Simulation summary

compound  system  functional  remark  result
a-GaZnO (Ga:Zn = 1:2)  Ga atom (bonded to 5 O; to 4 O without the defect; 3.68 Å from the defect) at interstitial H (charge -1; as H on metal; nearest metals Ga at 1.6 Å, Zn at 1.8 Å, Zn at 2.8 Å, Ga at 2.9 Å and Ga at 2.9 Å)  HSE06 on r²SCAN geometries  such values missed their lab check; a learned potential made the glass; usually not the lowest form at this charge  quadrupole interaction constant C_Q of the ⁷¹Ga nucleus 16.0 MHz
amorphous oxide with a metal composition of In:Ga:Zn = 1:2:1  Ga atom (bonded to 5 O at 1.85 to 2.08 Å), quenched structure 1, no defects  HSE06 on r²SCAN geometries  such values missed their lab check; a learned potential made the glass  quadrupole interaction constant C_Q of the ⁷¹Ga nucleus -23.4 MHz
amorphous oxide with a metal composition of In:Ga:Zn = 1:3:6  Ga atom (bonded to 4 O at 1.84 to 1.91 Å) (the higher in coupling of 2 such), quenched structure 3, no defects  r2SCAN  such values missed their lab check; a learned potential made the glass  quadrupole interaction constant C_Q of the ⁷¹Ga nucleus 12.1 MHz; quadrupolar asymmetry parameter η_Q 0.14
non-crystalline InGaZnO4 formed by cooling at 3 kelvin per picosecond  Ga atom (bonded to 4 O; 2.87 Å from the defect) at an O vacancy holding one H (charge +1; as H on metal; the missing O was bonded to 1 Ga and 2 Zn; nearest metals Ga at 1.5 Å, Zn at 2.0 Å, Zn at 2.6 Å, Ga at 2.9 Å and Ga at 2.9 Å)  r2SCAN  such values missed their lab check; a learned potential made the glass; includes a lasting rearrangement of the glass  quadrupole interaction constant C_Q of the ⁷¹Ga nucleus -13.5 MHz; quadrupolar asymmetry parameter η_Q 0.60
amorphous oxide with a metal composition of In:Ga:Zn = 2:1:1  Ga atom (bonded to 4 O at 1.80 to 1.89 Å), quenched structure 5, no defects  r²SCAN with semicore states  such values missed their lab check; a learned potential made the glass  quadrupole interaction constant C_Q of the ⁷¹Ga nucleus -11.6 MHz
a-InGaO (In:Ga = 1:2)  Ga atom (bonded to 4 O; 2.63 Å from the defect) at an O vacancy holding two H (charge 0; as two H on metals; the missing O was bonded to 1 In and 2 Ga; nearest metals Ga at 1.9 Å, In at 2.4 Å, In at 3.1 Å, Ga at 3.3 Å and Ga at 3.4 Å)  LAK on r²SCAN geometries  such values missed their lab check; a learned potential made the glass; includes a lasting rearrangement of the glass  quadrupole interaction constant C_Q of the ⁷¹Ga nucleus -10.7 MHz
Ga2O3 in the amorphous phase  Ga atom (bonded to 4 O and 1 H; to 5 O without the defect; 1.92 Å from the defect) at an O vacancy holding one H (charge +1; as H on metal; the missing O was bonded to 4 Ga; nearest metals Ga at 1.8 Å, Ga at 2.1 Å, Ga at 2.2 Å, Ga at 2.3 Å and Ga at 3.4 Å)  LAK on r²SCAN geometries  such values missed their lab check; a learned potential made the glass  quadrupole interaction constant C_Q of the ⁷¹Ga nucleus 14.7 MHz
a-InGaO (In:Ga = 3:1)  Ga atom (bonded to 5 O; to 4 O without the defect; 3.44 Å from the defect) at an O vacancy (charge +2; the missing O was bonded to 2 In and 2 Ga; nearest metals In at 2.2 Å, Ga at 2.4 Å, In at 2.5 Å, Ga at 2.6 Å and Ga at 3.4 Å)  r2SCAN  such values missed their lab check; a learned potential made the glass; includes a lasting rearrangement of the glass; the sign means little, as η is near 1  quadrupole interaction constant C_Q of the ⁷¹Ga nucleus -12.2 MHz; quadrupolar asymmetry parameter η_Q 0.96